Ge–O bond cleavage by aqueous F⁻ in Ge(OH)3-OSiH3 (a cluster model of SiGe oxide) (no explicit water beyond the model, etchant concentration 1 mol·L⁻¹, associative mechanism) was studied in LC-ωPBE-D3(BJ)/SMD//B3LYP-D4 (remark: this method missed its lab check; with so few waters the separated reactants lie too high, so the etchant seems too reactive), where its Gibbs free energy of the reactant complex relative to the separated reactants at 25 °C equals -32.9 kJ mol⁻¹, its Gibbs energy of activation Δ‡G for TS1 measured from the isolated reactants (formation of the Ge-F bond, 25 °C) equals -22.5 kJ mol⁻¹, its relative Gibbs energy of the intermediate adduct (25 °C, separated reactants taken as zero) equals -66.2 kJ mol⁻¹, its ΔG of TS2 vs. separated reactants (Ge–O cleavage, 25 °C) equals 5.6 kJ mol⁻¹ and its G_rel of the product complex (25 °C, reference: infinitely separated reactants) equals -13.5 kJ mol⁻¹. Si–Ge bond cleavage in Si(GeH3)(OH)2-GeH3 (a cluster model of SiGe) by HF in aqueous solution (1 M etchant, 2 more waters treated explicitly, associative channel) was studied in ωB97M-V/SMD//B3LYP-D4 (remark: this method missed its lab check), where its Gibbs free energy of the reactant complex relative to the separated reactants at 25 °C equals 20.8 kJ mol⁻¹, its Gibbs free energy of the first transition state (Si-F bond formation and 2 H transfers) relative to the separated reactants at 25 °C equals 59.6 kJ mol⁻¹, its G_rel of the 1st intermediate (adduct, T = 25 °C, referenced to separated reactants) equals 53.6 kJ mol⁻¹, its ΔG of TS2 vs. separated reactants (Si–Ge cleavage, 25 °C) equals 63.9 kJ mol⁻¹, its relative Gibbs energy ΔG of INT2 (bond cleaved, incoming group bound to the central atom, 25 °C, separated reactants as zero) equals 54.9 kJ mol⁻¹ and its G_rel of the product complex (25 °C, reference: infinitely separated reactants) equals -98.5 kJ mol⁻¹. the aqueous oxidation of the Si-H bond of Si(GeH3)3-H (a cluster model of SiGe) by H2O2 with NH3 (3 further explicit waters, etchant at 1 mol/L, its parts already together, multistep oxidation) was studied in PBE0-D3(BJ)/SMD//B3LYP-D4 (remark: this method missed its lab check), where its Gibbs free energy of the reactant complex relative to the separated reactants at 25 °C equals 25.5 kJ mol⁻¹, its Gibbs energy of activation Δ‡G for TS1 measured from the isolated reactants (formation of the Si-O bond, 25 °C) equals 68.4 kJ mol⁻¹, its relative Gibbs energy of the intermediate adduct (25 °C, separated reactants taken as zero) equals 54.7 kJ mol⁻¹, its ΔG‡ of TS2 for H transfer with O–H formation, Si–H cleavage and O–O cleavage at 25 °C, measured from the separated reactants equals 103.9 kJ mol⁻¹ and its G_rel of the product complex (25 °C, reference: infinitely separated reactants) equals -381.1 kJ mol⁻¹. Within ωB97M-V/SMD//B3LYP-D4, Si–O bond cleavage in Si(OH)3-OSiH3 (a cluster model of SiO2) by H3PO4 in aqueous solution (1 M etchant, 2 more waters treated explicitly, associative channel) (remark: this method missed its lab check) is found to have a Gibbs free energy of the reactant complex relative to the separated reactants at 25 °C of 16.2 kJ mol⁻¹, a G_rel of the 1st intermediate (adduct, T = 25 °C, referenced to separated reactants) of 37.2 kJ mol⁻¹, a Gibbs free energy of the second transition state (H transfer) relative to the separated reactants at 25 °C of 64.4 kJ mol⁻¹, a ΔG(TS3, Si–O cleavage) vs. separated reactants at 25 °C of 59.0 kJ mol⁻¹ and a G_rel of the product complex (25 °C, reference: infinitely separated reactants) of 22.0 kJ mol⁻¹. the aqueous cleavage of the Ge-O bond of Ge(GeH3)2(OH)-OGeH3 (a cluster model of germanium's native oxide) by H3PO4 (3 further explicit waters, etchant at 1 mol/L, associative path) was studied in r2SCAN-D4/SMD//B3LYP-D4 (remark: this method missed its lab check), where its Gibbs free energy of the reactant complex relative to the separated reactants at 25 °C equals -2.7 kJ mol⁻¹, its Gibbs free energy of the first transition state (Ge-O bond formation and H transfer) relative to the separated reactants at 25 °C equals 37.4 kJ mol⁻¹, its G_rel of the 1st intermediate (adduct, T = 25 °C, referenced to separated reactants) equals 21.5 kJ mol⁻¹, its Gibbs free energy of the second transition state (H transfer) relative to the separated reactants at 25 °C equals 32.2 kJ mol⁻¹, its Gibbs free energy of the second intermediate (adduct) relative to the separated reactants at 25 °C equals 33.2 kJ mol⁻¹ and its ΔG(separated reactants → TS3, 25 °C) for Ge–O cleavage coupled with 2 H transfers equals 22.9 kJ mol⁻¹. the aqueous cleavage of the Ge-Si bond of Ge(SiH3)(OH)2-SiH3 (a cluster model of SiGe) by HF (1 further explicit water, etchant at 1 mol/L, direct path with no adduct) was studied in LC-ωPBE-D3(BJ)/SMD//B3LYP-D4 (remark: this method missed its lab check), where its Gibbs free energy of the reactant complex relative to the separated reactants at 25 °C equals 18.8 kJ mol⁻¹, its ΔG‡ relative to separated reactants (Ge-F forming, Ge-Si breaking, H transfer, 25 °C) equals 198.7 kJ mol⁻¹ and its G_rel of the product complex (25 °C, reference: infinitely separated reactants) equals -18.8 kJ mol⁻¹. the aqueous cleavage of the Ga-N bond of GaCl2(H2O)-NHGa(OH)2(H2O) (a cluster model of GaN) by HF with H3O⁺ (3 further explicit waters, etchant at 1 mol/L, its parts already together, a path on which the metal first binds the new group) was studied in ωB97M-V/C-PCM//B3LYP-D4 (remark: this method missed its lab check; includes the metal's uptake of water; the metal may hold too few waters; forms with a further bridge, which can be much lower, were left out), where its Gibbs free energy of the reactant complex relative to the separated reactants at 25 °C equals -44.3 kJ mol⁻¹, its Gibbs energy of activation Δ‡G for TS1 measured from the isolated reactants (formation of the Ga-F bond, 25 °C) equals -40.6 kJ mol⁻¹, its ΔG(INT) relative to isolated reactants (bond unbroken, new metal-bound group other than H₂O, T = 25 °C) equals -46.3 kJ mol⁻¹, its ΔG of TS2 vs. separated reactants (Ga–N cleavage, 25 °C) equals 5.3 kJ mol⁻¹ and its G_rel of the product complex (25 °C, reference: infinitely separated reactants) equals -79.6 kJ mol⁻¹. Within PBE0-D3(BJ)/SMD//B3LYP-D4, OH⁻-mediated Ga–N bond scission in the GaN model cluster GaCl2(H2O)-NHGa(OH)2(H2O) in water (3 additional explicit water molecules, 1 M etchant, hydrolysis) (remark: this method missed its lab check; includes the metal's uptake of water; the metal may hold too few waters; forms with a further bridge, which can be much lower, were left out) is found to have a Gibbs free energy of the reactant complex relative to the separated reactants at 25 °C of -57.2 kJ mol⁻¹, a ΔG(separated reactants → TS) at 25 °C for Ga–N rupture of 6.3 kJ mol⁻¹ and a G_rel of the product complex (25 °C, reference: infinitely separated reactants) of -65.9 kJ mol⁻¹. the aqueous oxidation of the Ge-Ge bond of Ge(OH)2-Ge on an edge of a ten-atom cage cut from germanium and capped with H, as on a (100) face (a cluster model of germanium) by HO2⁻ (3 extra explicit H2O, [etchant] = 1 M, multistep oxidation pathway) was studied in PBE0-D3(BJ)/SMD//B3LYP-D4 (remark: this method missed its lab check), where its Gibbs free energy of the reactant complex relative to the separated reactants at 25 °C equals -2.0 kJ mol⁻¹, its Gibbs energy of activation Δ‡G for TS1 measured from the isolated reactants (formation of the Ge-O bond, 25 °C) equals 40.1 kJ mol⁻¹, its relative Gibbs energy of the intermediate adduct (25 °C, separated reactants taken as zero) equals 19.9 kJ mol⁻¹, its ΔG(25 °C) for separated reactants → TS2 (Ge–Ge and O–O cleavage with Ge–O formation and H transfer) equals 54.3 kJ mol⁻¹ and its G_rel of the product complex (25 °C, reference: infinitely separated reactants) equals -343.1 kJ mol⁻¹. Al–N bond cleavage in AlF2(H2O)-NHAl(OH)2(H2O) (a cluster model of AlN) by HCl in aqueous solution (3 additional explicit water molecules, 1 M preassociated etchant, incoming ligand binds to the metal first) was studied in LC-ωPBE-D3(BJ)/SMD//B3LYP-D4 (remark: this method missed its lab check; includes the metal's uptake of water; the metal may hold too few waters; forms with a further bridge, which can be much lower, were left out), where its Gibbs free energy of the reactant complex relative to the separated reactants at 25 °C equals -38.8 kJ mol⁻¹, its Gibbs free energy of the first transition state (Al-Cl bond formation and H transfer) relative to the separated reactants at 25 °C equals -6.9 kJ mol⁻¹, its ΔG(INT) relative to isolated reactants (bond unbroken, new metal-bound group other than H₂O, T = 25 °C) equals -26.3 kJ mol⁻¹, its ΔG of TS2 vs. separated reactants (Al–N cleavage, 25 °C) equals 33.8 kJ mol⁻¹ and its G_rel of the product complex (25 °C, reference: infinitely separated reactants) equals -75.9 kJ mol⁻¹. Within PBE0-D3(BJ)/SMD//B3LYP-D4, the aqueous cleavage of the Sn-O bond of Sn(OH)3-OGa(OH)2(H2O) (a cluster model of an oxide of In, Ga, Zn or Sn, such as IGZO or ITO) by HF with H3O⁺ (3 additional explicit water molecules, 1 M preassociated etchant, incoming ligand binds to the metal first) (remark: this method missed its lab check; includes the metal's uptake of water; the metal may hold too few waters; forms with a further bridge, which can be much lower, were left out) is found to have a Gibbs free energy of the reactant complex relative to the separated reactants at 25 °C of -85.5 kJ mol⁻¹, a Gibbs energy of activation Δ‡G for TS1 measured from the isolated reactants (formation of the Sn-F bond, 25 °C) of -60.8 kJ mol⁻¹, a relative free energy of the bond-intact second intermediate bearing a new non-aqua ligand on the metal (25 °C, sum of isolated reactants set to zero) of -69.2 kJ mol⁻¹ and a ΔG(TS3, Sn–O cleavage) vs. separated reactants at 25 °C of -51.1 kJ mol⁻¹. Within ωB97M-V/SMD//B3LYP-D4, the aqueous cleavage of the Si-H bond of Si(SiH3)2(OH)-H (a cluster model of silicon) by F⁻ with NH4⁺ (3 further explicit waters, etchant at 1 mol/L, its parts already together, associative path) (remark: this method missed its lab check) is found to have a Gibbs free energy of the reactant complex relative to the separated reactants at 25 °C of 18.0 kJ mol⁻¹, a Gibbs energy of activation Δ‡G for TS1 measured from the isolated reactants (formation of the Si-F bond, 25 °C) of 36.9 kJ mol⁻¹, a relative Gibbs energy of the intermediate adduct (25 °C, separated reactants taken as zero) of 29.9 kJ mol⁻¹, a free energy of the Si–H cleavage/H-transfer transition state TS2 at 25 °C relative to the reactants at infinite separation of 70.9 kJ mol⁻¹ and a G_rel of the product complex (25 °C, reference: infinitely separated reactants) of -48.3 kJ mol⁻¹. Within ωB97M-V/SMD//B3LYP-D4, the aqueous cleavage of the Si-O bond of SiH3-OH by acid hydrolysis with H3O⁺ (3 further explicit waters, etchant at 1 mol/L, associative path) (remark: this method missed its lab check; probably too high, as the hydronium must stay beside the bond) is found to have a Gibbs free energy of the reactant complex relative to the separated reactants at 25 °C of 27.9 kJ mol⁻¹, a relative Gibbs energy of the intermediate adduct (25 °C, separated reactants taken as zero) of 46.5 kJ mol⁻¹ and a G_rel of the product complex (25 °C, reference: infinitely separated reactants) of 28.3 kJ mol⁻¹. Within ωB97M-V/C-PCM//B3LYP-D4, Ge(SiH3)(OH)F–SiH3 + H2O (aqueous Ge–Si cleavage, SiGe cluster model) (associative reaction in pure water with 3 more waters included explicitly) (remark: this method missed its lab check) is found to have a Gibbs free energy of the reactant complex relative to the separated reactants at 25 °C of 16.5 kJ mol⁻¹, a G_rel of the 1st intermediate (adduct, T = 25 °C, referenced to separated reactants) of 70.9 kJ mol⁻¹, a ΔG of TS2 vs. separated reactants (Ge–Si cleavage, 25 °C) of 166.5 kJ mol⁻¹, a relative Gibbs energy ΔG of INT2 (bond cleaved, incoming group bound to the central atom, 25 °C, separated reactants as zero) of 169.3 kJ mol⁻¹ and a G_rel of the product complex (25 °C, reference: infinitely separated reactants) of -11.4 kJ mol⁻¹. Within PBE0-D3(BJ)/SMD//B3LYP-D4, AlCl2(H2O)–PH2 + H2O (aqueous Al–P cleavage, AlP cluster model) (hydrolytic cleavage in neat water with 3 additional explicit waters) (remark: this method missed its lab check; includes the metal's uptake of water; the metal may hold too few waters) is found to have a Gibbs free energy of the reactant complex relative to the separated reactants at 25 °C of -17.1 kJ mol⁻¹, a Gibbs energy at 25 °C of the hydrogen-transfer transition state TS1 with respect to the infinitely separated reactants of 12.0 kJ mol⁻¹, a G_rel of the intermediate (bond retained, no new ligand but H₂O on the metal, T = 25 °C, isolated reactants as zero) of -51.9 kJ mol⁻¹, a ΔG of TS2 vs. separated reactants (Al–P cleavage, 25 °C) of -54.8 kJ mol⁻¹ and a G_rel of the product complex (25 °C, reference: infinitely separated reactants) of -83.4 kJ mol⁻¹. Within r2SCAN-D4/SMD//B3LYP-D4, the aqueous cleavage of the Ge-Ge bond of GeH2-Ge on an edge of a ten-atom cage cut from germanium and capped with H, as on a (100) face (a cluster model of germanium) by HF2⁻ (3 further explicit waters, etchant at 1 mol/L, direct path with no adduct) (remark: this method missed its lab check) is found to have a Gibbs free energy of the reactant complex relative to the separated reactants at 25 °C of 23.9 kJ mol⁻¹, an intermediate free energy referenced to the free reactants (bond broken, entering group bonded to the centre, 25 °C) of 125.3 kJ mol⁻¹, a Gibbs free energy of the second transition state (H transfer) relative to the separated reactants at 25 °C of 127.9 kJ mol⁻¹ and a G_rel of the product complex (25 °C, reference: infinitely separated reactants) of 45.2 kJ mol⁻¹.